Computed values

Compound	Space group	Theory	Result	experimental value
PbCuOsO5	C2/c	r2SCAN+U	sizes of spin moments (with spin-orbit coupling, Cu) 0.19 μB; sizes of spin moments (with spin-orbit coupling, Os) 0.24 μB	-
CsPb₂InBr₈	P-1	r2SCAN+rVV10	band centre from the valence band top (filled shells, In 5s) -5.78 eV; electrons per atom (filled shells, In 5p) 1.5; electrons per atom (filled shells, Br 4p) 5.4; band centre from the valence band top (filled shells, Br 4p) -1.45 eV	-
Y₂SiO₄Se	Pbcm	r2SCAN shifted to the HSE06 gap	onset of direct absorption at 1 per μm 3.74 eV; calculated onset above band gap 0.13 eV; onset of direct absorption at 10 per μm 3.86 eV; direct absorption at 589 nm 0.00 per μm; efficiency of an ideal solar cell 0.5 μm thick by direct absorption 0.5 %	-
Sc₅Mg₂Rh₂Pd	P4/mbm	r2SCAN meta-GGA	interband ε2 (0.5 eV) 72; interband ε2 (0.75 eV) 47; interband ε2 (1 eV) 36; interband ε2 (1.25 eV) 27; interband ε2 (1.5 eV) 22; interband ε2 (2 eV) 15	-
La₂Rh₃AgSb₄	P-4m2	r2SCAN meta-GGA	resistivity times mean free path along worst axis 69.2 ×10⁻¹⁶ Ω m²	-
RbCrOsO₆	P312	r2SCAN meta-GGA	volume 16 Å³/atom	-
C₂₀H₁₆CoN₆O₁₀	P-1	r2SCAN+rVV10	electrons per atom (filled shells, Co 3d) 7.2; band centre from the valence band top (filled shells, Co 3d) -1.75 eV; electrons per atom (filled shells, C 2p) 2.4; band centre from the valence band top (filled shells, C 2p) -6.15 eV; electrons per atom (filled shells, O 2p) 4.7; band centre from the valence band top (filled shells, O 2p) -4.78 eV	-
ThTe₃	Cmcm	r2SCAN+rVV10 shifted to the HSE06 gap	refractive index at 589 nm (along a) 3.95; refractive index at 589 nm (along b) 3.20; refractive index at 589 nm (along c) 3.32	-
CoPt6Zn	P4/mmm	r2SCAN meta-GGA	sizes of spin moments (with spin-orbit coupling, Co) 2.34 μB; net spin moment (with spin-orbit coupling) 3.34 μB per formula unit	-
Fr₆BaCl₈	Fm-3m	r2SCAN+rVV10	energy above hull 69 meV/atom; density 4.18 g/cm³; formation energy with spin-orbit coupling -2.350 eV/atom	-
CsRbHCl	R3m	r2SCAN+rVV10	electron density of states mass 0.52 m_e; effective density of conduction states at 300 K 9.5e+18 per cm³; distance to the next conduction band 1.51 eV; hole mass 10 m_e; hole density of states mass 19 m_e; effective density of valence states at 300 K 2.1e+21 per cm³	-
Ti₂Ni₃Rh₃	Pmmm	r2SCAN meta-GGA	elastic constant (C44) 149 GPa; elastic constant (C55) 142 GPa; elastic constant (C66) 155 GPa	-
Ti2Mn	I4/mmm	r2SCAN meta-GGA	wavelength (dip in reflectance) 610 nm; reflectance (dip in reflectance) 53 %	-
GeNb4Se8	P63/mmc	HSE06 hybrid DFT	calculated band gap 0.0 eV	-
HfPd₄Zn₂Ga	P4/mmm	r2SCAN meta-GGA	interband ε2 (0.5 eV) 51; interband ε2 (0.75 eV) 32; interband ε2 (1 eV) 19; interband ε2 (1.25 eV) 15; interband ε2 (1.5 eV) 14; interband ε2 (2 eV) 11	-
clinokurchatovite CaMgB₂O₅	-	r2SCAN meta-GGA	distance to the next valence band 0.00 eV	-
Ba₂Ga(OH)₇	C2/c	r2SCAN meta-GGA	formation energy -1.7 eV/atom	-
K₃EuSi₂O₇	P6₃/mmc	r2SCAN shifted to the HSE06 gap	onset of direct absorption at 1 per μm 3.53 eV; calculated onset above band gap 0.02 eV; onset of direct absorption at 10 per μm 8.65 eV; direct absorption at 589 nm 0.00 per μm; efficiency of an ideal solar cell 0.5 μm thick by direct absorption 0.9 %	-
W₂MoAl	P4₂/mmc	r2SCAN meta-GGA	field gradient Vzz (Al) 0.42 ×10²¹ V/m²; field gradient's asymmetry (Al) 0.94; quadrupole coupling size (Al) 1.50 MHz; highest NQR line (Al) 0.400 MHz	-
Ta₆RuGa	Pm-3	r2SCAN meta-GGA	mean Bader charge (Ta) 0.43 e; mean Bader charge (Ru) -1.72 e; mean Bader charge (Ga) -0.87 e	-
Ca₃Pd₄Si₄	Immm	r2SCAN meta-GGA	volume 19 Å³/atom	-
YbP	Fm-3m	r2SCAN meta-GGA	net magnetic moment 0.0 μB/atom	-
SiO₂	Cmcm	r2SCAN meta-GGA	energy above hull 22 meV/atom; cohesive energy 6.45 eV/atom; density 1.88 g/cm³	SiO2 (quartz, P3121): cohesive energy = 1851 kJ/mol, or 6.395 eV per atom (0 K); SiO2 (α-tridymite): density = 2.27 g/cm³ (298 K)
TlTaH₂Cl₈	P-1	r2SCAN+rVV10	electron mass (at 3° from [10−1]) 1.0 m_e; electron mass (at 12° from [101]) 4.5 m_e; electron mass (at 3° from the normal to the ac plane) 7.5 m_e	-